Computed values

bare (100)-oriented germanium surface with asymmetric dimers in a primitive (2×2) pattern, surface Ge atom (bonded to 3 Ge, and to C of the adsorbate; 0.4 Å below the adsorbate-free surface's top heavy atom) beside reacted AlMe3 (split into C2H6Al (on Ge) and CH3 (on Ge)), θ = 0.78 nm⁻²; HSE06 ΔSCF on r2SCAN+rVV10 geometries (remark: its lab check passed, but had no case like this; a 3p hole stands in for the 3d one; other products may be lower); EB(Ge 3d5/2) (adsorbate-free surface E_vac = 0, calibrated to one experimental line) 33.79 eV; Ge 3d5/2 core-level shift with respect to the substrate line -0.03 eV
antiparallel BL HfSe₂ in the AbC AcB → AbC BaC sliding transition, stacking listed bottom to top, anions in uppercase; DFT-LDA (remark: not checked against measurements); a (fixed at the monolayer value) 3.674 Å; change in the electrostatic potential jump, upper minus lower vacuum -221.7 mV; half the magnitude of the change in 2D out-of-plane polarization on switching 0.981 pC/m; sliding barrier ΔE 12.25 meV per unit cell; activation energy per unit area for layer sliding 1.048 meV Å⁻²; maximum shear stress along the interlayer sliding path 251 MPa